Rh3Ni2Y (Cmmm, orthorhombic) | PBEsol | mean distance from Rh to its 6 nearest neighbours 2.543 Å